- Bi3AlGa2 [Pmm2], on the lattice of Ga2AlSb3: WC near-Fermi-level density of states (DOS, window half-width ≈ 0.4 eV) 0.068 states/eV per atom